LaCo6Ge4 (space group P-6m2) | r²SCAN | number of electrons in occupied 5d states per La atom 2.5 | centre of gravity of the occupied La 5d states with respect to the Fermi energy -2.91 eV | number of electrons in occupied 4f states per La atom 0.2 | centre of gravity of the occupied La 4f states with respect to the Fermi energy -1.77 eV | number of electrons in occupied 3d states per Co atom 7.9 | centre of gravity of the occupied Co 3d states with respect to the Fermi energy -1.89 eV